Simulation summary

At the PET-OMAD-S (machine-learned potential) level, a tetragonal SnSr<sub>2</sub>Sb<sub>2</sub>(1 0 0) slab (space group P4/mbm, No. 127) (12.3 Å film) shows a surface energy γ of 0.42 J m⁻².
At the HSE12+SOC level, the (010) surface of Li2NbO3 (space group C2/m) (8.8 Å film) shows a calculated smallest direct gap of 3.124 eV.
According to LDA, an atomically thin sheet of trigonal Sn<sub>2</sub>TiS<sub>6</sub> (space group P-31m, No. 162) (2 layers) has an ionisation energy of 6.66 eV.
According to PET-OMat-S (machine-learned potential), a triclinic AgV<sub>2</sub>O<sub>6</sub>(1 0 0) slab (space group P-1, No. 2) (10.4 Å film) has a surface energy γ of 0.36 J m⁻².
At the LDA level, a monoclinic ordered Ga<sub>0.5</sub>Al<sub>0.5</sub>P(0 0 1) slab (space group P2<sub>1</sub>/m, No. 11) (12.9 Å film) shows an ionisation energy of 5.25 eV.
According to PBEsol, Sb substituting for Ni in NiO (space group Fm-3m) (1 in 16) (remark: not the ground state; doubtful: two programs disagree under PBEsol) has an average DOS within approximately ±0.4 eV of the Fermi level of 0.754 states/eV per atom, a total spin magnetic moment of the cell of 23.23 μ_B and a largest local spin magnetic moment μ<sub>spin</sub> of 1.335 μ_B.
According to PBEsol, a (10-10) slab of Zn<sub>2</sub>Cu<sub>3</sub>Mg (about 11 Å thick) has a calculated band-gap energy of 0.00 eV.
At the PET-OMAD-S (machine-learned potential) level, the point defect Br<sub>S</sub> in orthorhombic ordered Mg<sub>0.25</sub>Zn<sub>0.75</sub>S<sub>0.25</sub>Te<sub>0.75</sub> (space group Amm2, No. 38) (1 in 4) shows a substitution energy E<sub>sub</sub> of 0.28 eV.
According to MACE-MPA-0 (machine-learned potential), the point defect V<sub>B</sub><sup>×</sup> in orthorhombic IrFeB (space group Fdd2, No. 43) (24-atom cell, from the pure elements) has a ΔE<sub>f</sub> of 1.59 eV.
At the HISS+SOC level, a tetragonal SnCdSb<sub>2</sub>(1 1 0) slab (space group I-42d, No. 122) (9.2 Å film) shows a calculated band-gap energy of 0.75 eV.
According to SCAN, Si substituting for B in AlB3N4 (space group P-43m) (1 in 12) (remark: doubtful: it includes the strain energy of another functional's geometry) has a substitution energy E<sub>sub</sub> of 2.86 eV.
At the PBEsol level, an orthorhombic Cu<sub>2</sub>TlKCl<sub>4</sub>(1 0 0) slab (space group I222, No. 23) (11.0 Å film) shows a surface energy γ of 0.15 J m⁻².
At the MS2 level, trigonal W<sub>5</sub>V<sub>2</sub>C<sub>2</sub>N<sub>5</sub> (space group P3m1, No. 156) (remark: doubtful: it includes the strain energy of another functional's geometry) shows a formation energy of -0.43 eV/atom.
According to HSE06, a rhombohedral ordered In<sub>0.6</sub>Al<sub>0.4</sub>Sb(11-20) slab (space group R3m, No. 160) (4.5 Å film) has a calculated band-gap energy of 1.77 eV.
According to r2SCAN, a monoclinic PtTa<sub>5</sub>(1 0 0) slab (space group C2/m, No. 12) (9.6 Å film) (remark: doubtful: the cells may differ in a second way, such as a distortion that only some of them made, so their differences needn't come from the stated change) has an E<sub>vac</sub> − E<sub>F</sub> of 4.04 eV.
At the r2SCAN level, the point defect Os<sub>Fe</sub> in tetragonal Au<sub>2</sub>Pd<sub>5</sub>Fe (space group I4/mmm, No. 139) (1 in 4) shows an average DOS within approximately ±0.4 eV of the Fermi level of 0.870 states/eV per atom, a spin polarization near E<sub>F</sub> of -5.19 %, a total spin magnetic moment of the cell of 1.77 μ_B and a largest local spin magnetic moment μ<sub>spin</sub> of 3.643 μ_B.
According to TASK, monoclinic ReNb<sub>3</sub>Se<sub>8</sub> (space group Cm, No. 8) has an average DOS within approximately ±0.4 eV of the Fermi level of 0.386 states/eV per atom.
According to r2SCAN, the point defect Ga<sub>Ta</sub> in wolframite-type scandium tantalate (1 in 4) has a total spin magnetic moment of the cell of 2 μ_B and a largest local spin magnetic moment μ<sub>spin</sub> of 0.751 μ_B.
According to PBEsol, the point defect Cl<sub>Se</sub> in a sheet of gallium selenide (1 in 18) (remark: doubtful) has an E<sub>vac</sub> − E<sub>F</sub> of 3.81 eV.
At the PBEsol level, a (001) film of Sr3Rh4Zn2 (about 8 Å thick (on the ordered crystal's own axes)) shows a unit-cell edge length a of 4.321 Å, a cell length b of 10.89 Å, a mean nearest-neighbour distance of 2.665 Å and an out-of-plane distance between the outermost atoms of 6.454 Å.
According to LDA, a tetragonal PbZrO<sub>4</sub>(1 1 0) slab (space group I4<sub>1</sub>md, No. 109) (9.8 Å film) has an ionisation energy of 7.92 eV.
At the PBEsol level, a monoclinic RuMgO<sub>4</sub>(0 0 1) slab (space group P2/c, No. 13) (5.0 Å film) shows an E<sub>vac</sub> − E<sub>F</sub> of 5.58 eV.
According to PET-OMat-S (machine-learned potential), the point defect V<sub>Mo</sub><sup>×</sup> (next to 6 Al and 6 Pt) in monoclinic Al<sub>4</sub>Pt<sub>4</sub>Mo<sub>2</sub>Nb (space group Cm, No. 8) (33-atom cell, from the pure elements) has a ΔE<sub>f</sub> of 0.59 eV.
According to r²SCANh, the point defect P<sub>S</sub> in α-mercury sulfide (1 in 12) (remark: doubtful) has a calculated largest gap near E<sub>F</sub> of 1.147 eV. Experimentally, undoped HgS (α (cinnabar, hexagonal), P3121) has a band gap of 2.0 eV.